GW (G0W0@r2SCAN) predicts that a neutral Mg-on-Zn antisite in MgZnS2 (I-42d) (32-atom cell) has a calculated widest DOS gap near the Fermi level EF of 4.339 eV and a calculated energy gap between occupied and unoccupied states of 4.339 eV.